At the r2SCAN meta-GGA level, the niobium cobalt silicide Nb₂CoSi₂ (space group C2/m) shows an electronic DOS in a window of about ±0.4 eV centered on the Fermi energy of 0.523 states/eV per atom. At the r2SCAN meta-GGA level, neutral V_Au in rubidium gold bromide Rb₄AuBr₃ (space group Cmmm) (32-atom simulation cell) shows an average displacement of first-nearest-neighbor atoms away from the defect site of 0.006 Å and a largest atomic shift in the host crystal of 0.009 Å. At the GFN1-xTB (tight binding) level, titanium(IV) oxide(B) (space group C2/m) shows a calculated widest gap in the density of states around EF of 2.085 eV and a calculated E_gap (HOMO-LUMO) of 2.085 eV. Experimentally, it has a band gap of 3.0 eV (TiO2 (B), n-type). According to GGA-PBEsol, neutral vanadium on the tungsten site in tungsten titanium vanadium carbide WTi₂VC₄ (space group R3̄m) (32-atom simulation cell) has an electronic DOS in a window of about ±0.4 eV centered on the Fermi energy of 0.382 states/eV per atom. According to r2SCAN+D3(BJ), neutral Li_La in double perovskite LiLa₂RuO₆ (40-atom supercell, elemental reference states) (remark: not the ground state; doubtful: it includes the strain energy of another functional's geometry) has an E_f of 7.88 eV. At the r2SCAN+D3(BJ)-ATM level, a (112̄0)-oriented surface of Ga₃N₂P (space group P3m1) (d_slab = 6.8 Å) shows an IP of 5.39 eV. According to PET-MAD-S 1.6 (machine-learned potential), the calcium indium fluoride CaInF₆ (space group Fm3̄m) has a mean atomic volume of 20.0 Å3/atom. According to HSEsol, Se_B in rhodium nickel indium boride Rh₂NiInB (space group P2/m) (1-in-6 replacement) has an electronic DOS in a window of about ±0.4 eV centered on the Fermi energy of 0.294 states/eV per atom. At the r2SCAN+SOC level, the rubidium silver sulfide Rb₂Ag₄S₃ (space group C2/m) shows a calculated widest gap in the density of states around EF of 0.429 eV and a calculated E_gap (HOMO-LUMO) of 0.429 eV. At the TPSS level, Hf substituting for Sc in YSc2N3 (space group P-3m1) (1 in 8) shows an electronic DOS in a window of about ±0.4 eV centered on the Fermi energy of 0.089 states/eV per atom. According to TM, In substituting for Ga in LaPdGa (space group P-6m2) (1 in 12) (remark: doubtful: it includes the strain energy of another functional's geometry) has a substitution energy of 0.42 eV. At the GGA-PBEsol level, the Y-Ni-Ga compound YNi₂Ga (space group R3̄m) shows an elastic stiffness coefficient c13 of 60.41 GPa, an elastic stiffness coefficient c33 of 121.8 GPa, an elastic stiffness coefficient c44 of 32.65 GPa, a νH of 0.306, a polycrystalline longitudinal sound velocity of 4.789 km s⁻¹ and a transverse wave speed cT in a polycrystalline solid of 2.531 km s⁻¹. According to GGA-PBEsol, the Y-Cu-Zn-Ga compound Y₄CuZn₂Ga (space group R3̄m) has a bulk modulus B0 of 71 GPa. According to HSE06 hybrid DFT, a neutral Cu-on-Se antisite (site 2 of 2) in YScCu2O2Se2 (space group P4mm) (32-atom cell) (remark: doubtful: the moment doesn't fit the electron count, so bands are partly filled on this k-mesh) has a calculated widest gap in the density of states around EF of 1.057 eV, a calculated E_gap (HOMO-LUMO) of 0.000 eV, a total magnetic moment per cell of 0.750 μB and a maximum spin magnetic moment on a single atom of 0.045 μB. According to HSE06 hybrid DFT, Hg_Al in Mn-Co-Al compound MnCo₃Al₂ (space group P4/mmm) (1-in-8 replacement) has an electronic DOS in a window of about ±0.4 eV centered on the Fermi energy of 0.285 states/eV per atom, a spin polarization near the Fermi level of -12.20 %, a total magnetic moment per cell of 28.89 μB and a maximum spin magnetic moment on a single atom of 3.721 μB. According to GGA-PBEsol, a (101̄1)-oriented film of Al (aluminium) (≈11 Å thick, Al → Cu substitution at the outermost Al sites) has an E_vac − EF of 4.37 eV.